NpAm<sub>2</sub>O<sub>6</sub> [#164] by r2SCAN+U => interband ε2 (0.5 eV) 14, interband ε2 (0.75 eV) 7.4, interband ε2 (1 eV) 3.8, interband ε2 (1.25 eV) 3.1, interband ε2 (1.5 eV) 3.1, interband ε2 (2 eV) 1.5
Fe<sub>3</sub>Al [#194] by r²SCAN => interband ε2 (3 eV) 14, interband ε2 (5 eV) 6.2